First-principles data

Compound; Symmetry; Functional; Cell volume per atom [Å3/atom]
CdHgTe2; Pnma; PET-MAD-S 1.6 (machine-learned potential); 41.4
orthorhombic AsCdCs2MgSb; I212121; GGA-PBEsol; 33.0
tetragonal AgLaO; P4/nmm; GGA-PBEsol; 20.5
TiRhP; F-43m; PET-OMAD-S (machine-learned potential); 15.4
tetragonal IrNdP; I41md; MACE-MPA-0 (machine-learned potential); 19.8
In3Ga2SbAs4; Cm; MACE-MPA-0+D3(BJ) (machine-learned potential); 27.4
hexagonal Cu2Si; P-62m; r²SCAN; 12.0
monoclinic Cd3PbS3Se; Cm; r²SCAN; 27.0